gaseous VI3⁺, doublet, cation of: vanadium triiodide
functional: B2GP-PLYP-D3(BJ)//ωB97X-D3(BJ)
remark: spin-contaminated
electronic energy difference E(quartet) − E(doublet): 1.34 eV

gaseous IrHF3, name: trifluorohydridoiridium
functional: r²SCAN-D4//ωB97X-D3(BJ)
electronic energy difference E(quartet) − E(doublet): -0.01 eV

gaseous Ta(NEt2)3⁻, doublet, anion of: tris(diethylamido)tantalum
functional: ωB97M-V//ωB97X-D3(BJ)
remark: more diffuse functions might bind the anion more; the ion is at best metastable
electronic energy difference E(quartet) − E(doublet): 0.33 eV

gaseous ZrF, name: zirconium monofluoride
functional: ωB97M-V//ωB97X-D3(BJ)
remark: a ground state's spin is unsure
electronic energy difference E(quartet) − E(doublet): 0.16 eV

gaseous RuOF4⁻, doublet, anion of: tetrafluorooxoruthenium
functional: ωB97M-V//ωB97X-D3(BJ)
remark: a ground state's spin is unsure
electronic energy difference E(quartet) − E(doublet): 0.17 eV

gaseous RuCp, name: (cyclopentadienyl)ruthenium
functional: ωB97M-V//ωB97X-D3(BJ)
electronic energy difference E(quartet) − E(doublet): 0.24 eV

gaseous Ru(Me-amd)2⁺, doublet, cation of: bis(N,N'-dimethylacetamidinato)ruthenium
functional: B2GP-PLYP-D3(BJ)//ωB97X-D3(BJ)
remark: a ground state's spin is unsure
electronic energy difference E(quartet) − E(doublet): 0.08 eV

gaseous MoMe(CO)2, name: dicarbonyl(methyl)molybdenum
functional: ωB97M-V//ωB97X-D3(BJ)
electronic energy difference E(quartet) − E(doublet): 0.39 eV